Computed values

r2SCAN+rVV10 predicts that Fm-3m MgO(100) on P42/mnm CoF2(110) has a work of separation of 0.863 J/m², a shortest distance across of 1.99 Å and an interface dipole of -1.99 eV.
r2SCAN+rVV10 with HSE06 band edges gives a rhombohedral RbLuS2(0001)/cubic ceria(111) junction a valence offset (film less substrate) of 2.39 eV and a conduction offset (film less substrate) of 2.15 eV.